hexagonal ZnO (zinc oxide) [P63mc], wurtzite structure, in hydrostatic tension | r²SCAN (remark: not checked against measurements) | ideal strength normalized by the triaxial modulus 3B 0.051